First-principles data

Calculations on RbCsAg2Te2 [P-3m1] with TASK yield a calculated minimum direct energy gap of 1.623 eV.
With HSE06, we obtain for Li6PO5I [F-43m] a calculated minimum direct energy gap of 7.001 eV and a hole conductivity effective mass (directional harmonic mean) of 2.890 m0.
Calculations on monoclinic C₁₂H₄Br₄O₂ [P2₁/c, No. 14] (pressurized to 6 GPa) with mTASK yield a calculated minimum direct energy gap of 1.207 eV.
With HSE06, we obtain for tetragonal ordered CdS₀.₄Se₀.₆ [I4/mmm, No. 139] a calculated minimum direct energy gap of 1.467 eV.
Calculations on trigonal Ba₃SrNb₂O₉ [P3̄m1, No. 164] (+2.4% strain along the [112̄0] axis, no transverse cell relaxation) with r²SCAN yield a calculated minimum direct energy gap of 3.404 eV.
Calculations on monoclinic C₃Br₅AuClN [P2₁/m, No. 11] with HSE06+D3 (remark: doubtful: the cell's symmetry or starting geometry may have kept it from a lower structure) yield a calculated minimum direct energy gap of 3.851 eV.
Calculations on C7H3F2N [P21/m] with DSH yield a calculated minimum direct energy gap of 6.499 eV.
Calculations on monoclinic Mg₂LaTaO₆ [C2/m, No. 12] with M06 yield a calculated minimum direct energy gap of 5.449 eV.
With HSE06, we obtain for tetragonal MgBeGe₂P₄ [I4̄, No. 82] (fixed MgBeSi₂P₄ cell) a calculated minimum direct energy gap of 1.844 eV.
With HSE06, we obtain for trigonal ScCsSe₂O₈ [P3̄m1, No. 164] a calculated minimum direct energy gap of 5.989 eV.
With DD-r2SCANH, we obtain for triclinic C₄₆H₂₆Br₆N₈O₁₂ [P1̄, No. 2] (pressurized to 1 GPa) a calculated minimum direct energy gap of 3.225 eV.
With PBEsol, we obtain for MgBe3Ge4P8 [C2] (-1.5% biaxial strain in the (001) plane) a calculated minimum direct energy gap of 0.765 eV.